Computed values

Zn₂LaGeO [Cmcm, no. 63], on the lattice of LaZn2GeC | vdW-DF-cx | density of states N(E) averaged over approximately E_F ± 0.2 eV 0.457 states/eV per atom
GaSbAl₄N₂P₄ [Cm, no. 8] | PBEsol (remark: without LO-TO splitting) | highest-frequency Γ mode without LO–TO splitting 731 cm-1
Al₃Hg₂ [P3̄m1, no. 164] | sX-LDA | computed VBM–CBM gap 0.00 eV
H₄Hg₂N₂BrCl [Pmm2, no. 25], -2.4% biaxial strain in the (001) plane | PBEsol | reciprocal of the direction-averaged inverse hole effective mass 0.756 m0 | elastic strain energy 3.026 meV atom⁻¹ | ⟨σ_∥⟩ (tension positive) -1.207 GPa
In₂AlMnBa [P4/mmm, no. 123] | PBEsol | density of states N(E) averaged over approximately E_F ± 0.2 eV 0.450 states/eV per atom | modulus of rigidity (Hill average) 37.80 GPa | VRH-averaged elastic modulus E 95.16 GPa | elastic stiffness constant C11 184.8 GPa | elastic stiffness constant C12 6.75 GPa | elastic stiffness constant C13 13.55 GPa
cubic perovskite thallium manganese fluoride, -2% uniaxial strain along [001] | PBEsol+SOC | magnetic moment 0.00 μB per atom
InSb2Al2P5 [C2221] | PBEsol | density of states N(E) averaged over approximately E_F ± 0.4 eV 0.392 states/eV per atom
Pt₂LaSrP₂ [P3̄m1, no. 164], -1% biaxial strain in the (0001) plane | r²SCAN | strain along the (0001) plane normal 0.759 %
Sn₃Hf₂Se₁₀ [C2/m, no. 12] | r2SCAN+D3(BJ) | formation energy -0.84 eV per atom
AuAgGeO₂ [C2/c, no. 15] | SevenNet-0 (machine-learned potential) (remark: doubtful: it relaxed to a cell whose proportions differ from the given one's by over 8%; without LO-TO splitting) | highest-frequency Γ mode without LO–TO splitting 497 cm-1
Ni₂TaZn [P4/mmm, no. 123], on the lattice of MgTaNi2 | HSE06 | computed VBM–CBM gap 0.00 eV
Ga₄In₂SeS₅ [Cm, no. 8] | rev-vdW-DF2 | mean atomic volume 24.0 Å3/atom
SnCr₄S₈ [F4̄3m, no. 216], spins parallel | HSEsol | magnetic moment 0.90 μB per atom
Mn₂Gd₂O₇ [C2/m, no. 12], -3.6% uniaxial strain along [100] | r²SCAN | mean atomic volume 14.7 Å3/atom
GaYH₆ [Fm3̄m, no. 225] | SevenNet-0 (machine-learned potential) | formation energy -0.04 eV per atom
Al₃Cu₂Y [P6/mmm, no. 191] | PBEsol | bulk elastic modulus 108 GPa